Simulation summary

| Formula | Symmetry | System | Functional | Remark | Result |
|---|---|---|---|---|---|
| Si–Ge bond cleavage in SiH(GeH3)2-GeH3 (a cluster model of SiGe) by aqueous F⁻ in the presence of NH4⁺ | - | associative reaction path, 1 M etchant as a preformed complex, 3 added explicit waters | ωB97M-V/C-PCM//B3LYP-D4 | this method missed its lab check; the change with temperature is unreliable; ωB97M-V's barriers for Ge and SiGe are far above those from measured etch rates | log10 of the Eyring rate per bond in s⁻¹ (80 °C, 1 mol/L of preassociated etchant) -1.8 |
| 4H-SiC/SiO2 heterostructure formed on the polar faces | - | C atom (bonded to 2 H at 1.08 to 1.09 Å and 2 Si at 1.95 to 1.98 Å; bonded to the added H; 0.7 Å into the amorphous SiO2 from the interface at the Si face (0001) of 4H-SiC) at interstitial H (charge 0; spin moment 1 μB; 1.2 Å into the amorphous SiO2 from the interface at the Si face (0001) of 4H-SiC) in a stack | PBEsol ΔSCF on HSE06 geometries | atoms' shifts narrowly missed their lab check; one small model of the interface; the mean of any spin-split line; includes this model's interface dipole | core-level C 1s binding-energy shift (relative to the mean line inside the 4H-SiC without the defect) 0.15 eV |
| c-In2O3 | - | H–O defect pair (H_i–O_i), total magnetic moment 1 μB for q = 0 and 0 μB for q = -1 | DD-r2SCAN + one-dimensional multiphonon theory with HSE06 coupling | one charge is never the lowest (negative U); the host also self-traps holes; from an extrapolated curve; such values missed their lab check badly, and real capture can be far faster | direct multiphonon capture cross-section at 300 K (hole capture at charge -1) 1.1e-15 cm² |
| α-Ga2O3 | - | W-on-Ga substitution, charge state +3, free-carrier scattering neglected, directionally averaged | HSE06 (partly with r2SCAN force constants) + T-matrix and Boltzmann transport | the same calculation in r2SCAN missed its lab check on dopants that give free carriers; the defect's scattering is probably a little low | threshold defect concentration (lowering the lattice thermal conductivity at 300 K by 10%) 3e+19 cm⁻³; threshold defect concentration (lowering the lattice thermal conductivity at 300 K by 50%) 5.5e+20 cm⁻³ |
| cubic ordered AlSb0.75As0.25 | P-43m, cubic | Zn-on-Al substitution, chemically ordered alloy | r2SCAN+rVV10 | - | unpaired electrons (charge 0) 1; unpaired electrons (charge -1) 0.0; local moment on the Zn atom (charge 0, in its PAW sphere) 0.04 μB |
| C6H6-precovered Mo(321) (1.2 C6H6 per nm²) with adsorbed NH2NH | - | 1.67 nm² of surface per periodic cell | r2SCAN+rVV10//rev-vdW-DF2 | the same calculation in rev-vdW-DF2 missed its lab check on clean surfaces | formation energy (against NH3(g) and H2(g)) -0.21 eV |
| the reaction Ru(Me-amd)2(CO)2* → Ru(Me-amd)2(CO)* + CO* on Ru(0001) precovered with 5.7 NH per nm² | - | 1.59 nm² cell, Me-amd: N,N'-dimethylacetamidinate | harmonic transition-state theory on r2SCAN+rVV10//rev-vdW-DF2 | the same calculation in rev-vdW-DF2 missed its lab check on clean surfaces' barriers; may be too fast, as any rise to the separated fragments isn't counted | log10 of the forward rate constant in s⁻¹ (200 °C) 10.9; log10 of the forward rate constant in s⁻¹ (300 °C) 11.3; log10 of the forward rate constant in s⁻¹ (400 °C) 11.6; log10 of the reaction probability per collision from the gas (300 °C, if the layer doesn't block it) 0.0 |
| an intermediate of the gas-phase ligand exchange Rh(EtCp)(cod) + AlH3 → RhH(cod) + AlH2(EtCp) | - | singlet, with both the old and the new bonds; cod: 1,5-cyclooctadiene | ωB97X-D3(BJ) | - | entropy at 298 K and 1 bar relative to the separated reactants -147.9 J/(mol K); Rh-Al distance (additional bond between the two reactants) 2.61 Å; Rh-Al Mayer bond order (additional bond between the two reactants) 0.41; total Hirshfeld charge on the first reactant's atoms 0.20 e |
| trigonal W2C | P-31m, trigonal | Na-on-W substitution, chemical potentials bounded by the elemental phases or spontaneous vacancy formation, competing compounds not considered | RPBE on r2SCAN geometries | not checked against measurements | solution energy (W-rich, Na from bulk Na) 1.89 eV; solution energy (C-rich, Na from bulk Na) 1.84 eV |
| step with initial state cyclo[CH(O)CHCHCHCH]* and final state CHCHCHCHCHO* on Pt (111) | - | - | optB88-vdW//rev-vdW-DF2 | the same calculation in rev-vdW-DF2 missed its lab check | activation barrier from the adsorbed reactant 0.84 eV |
| the reaction Hf(N(CH3)2)2(NH3)(Cp)* → Hf(N(CH3)2)(NH3)(Cp)* + N(CH3)2* on Hf/N-terminated HfN(100) | - | - | optB88-vdW//rev-vdW-DF2 | this method puts whole depositions too far uphill | reaction energy (each species adsorbed separately) 0.08 eV |
| cubic NiAl | Pm-3m, cubic | randomly distributed substitutional Ta on Al sites, 24% Al-site defects, equivalent to 11.8 in every 100 lattice sites, spins initialized ferromagnetically | r2SCAN on PBEsol geometries | this functional tends to overestimate metals' moments | density of states at the Fermi level 0.51 states/(eV atom) |
| SiHF2* dissociation to SiHF* + F* on the CoSi2(110) surface exposing both Co and Si | - | - | harmonic transition-state theory on RPBE//rev-vdW-DF2 | - | log10 of the forward rate constant in s⁻¹ (200 °C) 5.4; log10 of the forward rate constant in s⁻¹ (300 °C) 6.8; log10 of the forward rate constant in s⁻¹ (400 °C) 7.8; log10 of the backward rate constant in s⁻¹ (300 °C, per site at unit coverages) 9.8 |
| (0001)-oriented beta-Si3N4 with surface concentrations of 6.0 NH2/nm2 and 6.0 NH/nm2 | - | reaction N-H* + Pt(MeCp)Me3 → N-Pt(MeCp)Me2* + CH4 (first ligand exchange), calculated in a cell of 1.50 square nanometers | RPBE//r2SCAN+rVV10 | not checked against measurements | adsorption energy before reaction (negative if bound) 0.36 eV; reaction energy (from the separated reactants to the separated products) 1.28 eV; reaction energy (from the separated reactants to the separated products, at the best site found) 1.10 eV; reaction energy (from the separated reactants to the adsorbed products, before desorption) 1.21 eV; desorption energy of the gaseous product 0.07 eV |
| excess oxygen atom in a-Mo2C | - | cell average, θ = 1/2 at the most stable site, in equilibrium with ideal-gas triplet O2 | r2SCAN meta-GGA | not checked against measurements; a most stable site has a host atom moved to another place, and a lower one may have been missed; a learned potential made the glass | log10 of the gas pressure in bar (25 °C) -77.9; log10 of the gas pressure in bar (100 °C) -60.3; log10 of the gas pressure in bar (400 °C) -29.2 |
| CH3C(CH2)NC(CH2)NC(CH2)CH3* → CH3C(CH)NC(CH2)NC(CH2)CH3* + H*, Al/Cu-terminated η2-CuAl(001), axes b < c < a | - | - | rev-vdW-DF2 | this method missed its lab check | activation barrier from the adsorbed reactant 1.05 eV |
| α-cristobalite SiO2(101) with 4.9 single silanols per nm² | - | band of the Si-O stretch of OH bonded to Si (mixed with the symmetric N-C stretch of CH3 bonded to N; one mode per cell) at the reacting site after the step O-H* + HfCp(NMe2)3 → O-Hf(NMe2)3* + CpH, 1.6 nm² cell | rev-vdW-DF2 | the product may have lower forms | mean length of the stretching bonds 1.620 Å |
| atomic Cl on the mixed Al/Ru-terminated RuAl(110) surface | - | - | r2SCAN+rVV10//rev-vdW-DF2 | the same calculation in rev-vdW-DF2 missed its lab check on binding energies; the slab's lower magnetic state isn't used | harmonic free energy of adsorption at 10 Pa (200 °C) -2.81 eV; harmonic free energy of adsorption at 10 Pa (300 °C) -2.61 eV; harmonic free energy of adsorption at 10 Pa (400 °C) -2.40 eV |
| o-HfO2 (Pca2₁, polar) with 3.12% of O sites vacant and uncompensated | - | epitaxially matched to polar-phase (111) at 0% in-plane biaxial strain, oriented to minimize its own energy, Hf32O62 cell | DFT-LDA | not checked against measurements | shortest edge of the pseudocubic cell 4.974 Å; middle edge of the pseudocubic cell 4.976 Å; longest edge of the pseudocubic cell 5.181 Å |
| In-Ga-O in the amorphous phase (In:Ga at. ratio 1:2) | - | Ga atom (bonded to 4 O; 3.63 Å from the defect) at an O vacancy (charge +2; the missing O was bonded to 2 Ga; nearest metals Ga at 2.2 Å, Ga at 2.7 Å, Ga at 2.9 Å, In at 3.4 Å and In at 3.5 Å) | LAK on r2SCAN geometries | such values missed their lab check; a learned potential made the glass | quadrupole coupling C_Q of ⁷¹Ga 21.1 MHz |
| gas-phase dissociative electron attachment e⁻ + AsH(NEtMe)2 → As(NEtMe)2 + H⁻ | - | - | r2SCAN-D4//ωB97X-D3(BJ) | not checked against measurements | thermochemical threshold energy at 0 K 2.06 eV |
| polar orthorhombic (Pca21) Hf0.5Zr0.5O2 with Be on 3.12% of the cation sites and compensating vacancies on 1.56% of the O sites | - | (111) film at -2% biaxial strain, one quasi-random Zr16Hf15BeO63 cell, uniform polarization reversal with oxygen crossing the cation planes, through Pbcm | r2SCAN meta-GGA | the same calculation in r2SCAN+rVV10 missed its lab check; real films switch at far lower fields | intrinsic coercive field from the path's steepest slope (forward) 15.4 MV/cm; intrinsic coercive field from the path's steepest slope (backward) 16.7 MV/cm |
| 2H-AlN | - | Zn–H defect pair (Zn_Al–H_i), charge -1, spin 1/2, about Cs symmetry, nucleus: N with 3 Al at 1.84 to 1.88 Å, 1 Zn at 2.04 Å and 1 H at 2.07 Å, 2.07 Å from the atom with the most spin, mean of 2 alike | DD-PBE0 on HSE06 geometries | this charge is never the stable one; the sign means little, as η is near 1 | quadrupole coupling eQVzz/h of ¹⁴N 0.41 MHz |
| cubic ordered ZnSe0.25S0.75 | P-43m, cubic | Hf-on-Zn substitution, chemically ordered alloy | G₀W₀@r2SCAN + r2SCAN relaxation energies | spin-orbit coupling matters here, and is left out; less sure for a partly filled d or f shell; the host's gap may be too narrow; not converged with the cell's size; not checked against measurements | transition level above valence band (+2/+1) 2.39 eV; transition level above valence band (+1/0) 2.73 eV |